rev-vdW-DF2 predicts that the nitrogen atom adsorbed on the Si termination of NiSi2(111) (most favorable site of the most weakly adsorbed atom at a surface coverage of 5.9 N atoms per nm² (3 per supercell), the rest left on the surface) (remark: the layer reconstructs the surface, and other reconstructions may be lower) has a height of N above the clean surface's top atoms of 1.08 Å, a distance from N to the nearest Si of 1.71 Å, a distance from N to the nearest Ni of 2.09 Å, a distance from N to the nearest other N of the layer of 2.94 Å and a Bader charge of N of -1.88 e.
rev-vdW-DF2 predicts that the transition state for N diffusion into the ferromagnetic Ni(111) surface (N coverage 2.1 atoms/nm², between the most stable surface site and the most stable subsurface site up to 2.15 Å deep) has a height of N above the clean surface's top atoms of -0.23 Å, a distance from N to the nearest Ni of 1.72 Å, a Bader charge of N of -0.91 e and a change in the slab's magnetic moment of -2.1 μB.